- TiSi5C6 in P3m1: DFT (PBEsol) cell parameter a 3.113 Å, c-axis lattice parameter 15.45 Å, mass per unit volume 3.336 g/cc, average nearest-neighbor distance ⟨dNN⟩ 1.902 Å, shortest center-to-vertex distance in the Ti coordination polyhedron 1.980 Å, distance from titanium to the furthest atom in its first coordination sphere 2.059 Å
- TaGe in P63/mmc: MACE-MPA-0 (machine-learned potential) (remark: without LO-TO splitting) highest optical phonon frequency at Γ 223 1/cm